Simulation summary

CaAgZn2 [Cmcm]
functional: r²SCAN
Fermi-level density of states: 0.51 per eV per atom

Ca2InBi2 [P63/mmc]
functional: r²SCAN+rVV10
CIELAB lightness: 74
color coordinate a*: 2
CIELAB yellow-blue coordinate b*: 4
CIELAB chroma: 5

Fr2TlInBr6 [Fm-3m]
functional: r²SCAN+rVV10
formation energy: -1.43 eV atom⁻¹

BaCu3InS4 [Ama2]
functional: r²SCAN
energy offset between the first and second valence bands: 0.11 eV

Li2Fe3PtO8 [R-3m, no. 166]
functional: r²SCAN+U
shortest Fe–O bond length: 1.98 Å
shortest Li–O bond length: 1.99 Å
shortest Pt–O bond length: 2.01 Å

VNi5Pt6 [Cmmm, no. 65]
functional: r²SCAN
avg. Bader vol. (V): 8.6 Å³
avg. Bader vol. (Ni): 10.1 Å³
avg. Bader vol. (Pt): 16.6 Å³

Sr4MgNb3O12 [Im-3m, no. 229]
functional: r²SCAN
imaginary part of the interband dielectric function at 0.5 eV: 0.75
imaginary part of the interband dielectric function at 0.75 eV: 0.00
imaginary part of the interband dielectric function at 1 eV: 0.00
imaginary part of the interband dielectric function at 1.25 eV: 0.03
imaginary part of the interband dielectric function at 1.5 eV: 0.17
imaginary part of the interband dielectric function at 2 eV: 0.15

Sc2MgAl [Fm-3m, no. 225]
functional: r²SCAN
Fermi-level density of states: 0.61 per eV per atom

Rb4AgAuBi2 [C2/m, no. 12]
functional: r²SCAN+rVV10
electron DOS effective mass: 0.23 m₀
effective density of states in the conduction band at 300 K: 2.8e+18 cm^-3
splitting between the lowest and second-lowest conduction bands: 0.14 eV
hole effective mass mp*: 2.6 m₀
mdh*: 6.2 m₀
hole effective density of states (Nv) at 300 K: 3.8e+20 cm^-3

C17H18ClNO [P-1, no. 2]
functional: HSE
calculated band gap: 4.17 eV

SrMg5Bi4 [P-3m1]
functional: r²SCAN+rVV10
E_hull: 4 meV per atom
atomisation energy per atom: 2.65 eV atom⁻¹
density ρ: 5.86 g/cm3
formation energy E_f calculated with spin–orbit coupling (SOC): -0.501 eV atom⁻¹

La2FeGeO6 [P-1, no. 2]
functional: HSE
maximum absolute site-projected moment within Fe spheres: 3.41 μ_B

C14H13N3O4S2 [P-1]
functional: r²SCAN+rVV10
electron band mass: 3.60 m₀

CaFe2(P2O7)2 [P-1, no. 2]
functional: r²SCAN+U
elastic stiffness C11: 158 GPa
elastic stiffness C12: 51.5 GPa
elastic stiffness C13: 52.9 GPa
elastic stiffness C22: 187 GPa
elastic stiffness C23: 56.2 GPa
elastic stiffness C33: 121 GPa

NpTa3O10 [Fddd, no. 70]
functional: r²SCAN+U
magnitude of ms(Np) with SOC: 1.55 μ_B
net μ_spin (SOC): 1.93 μB per formula unit

Ag2SbCl8 [C2/m, no. 12]
functional: r²SCAN+rVV10
unscreened plasma energy of the conduction electrons: 1.44 eV
minimum Drude plasma frequency over polarization directions: 0.08 eV
lowest plasmon energy ħω_pl: 0.60 eV
interband threshold energy Eib: 0.60 eV
above-plasmon transparency window width: 0.00 eV
solar absorptivity of the opaque material: 77 %